Calculated properties

Crystal & System & Functional & Remark & E(+1/-1) − EV in terms of the 4H-SiC valence band edge [eV] \\
\hline
interstitial H near the interface of nitrided SiO2 on 4H-SiC(11-20) & 1.5 Å into the amorphous SiO2 from interface 2, bonded to 1 N at charge +1, bonded to 1 Si at charge -1 & TASK & one site in one model; its depth differs with its charge; the same calculation in HSE06 missed its lab check & 2.16 \\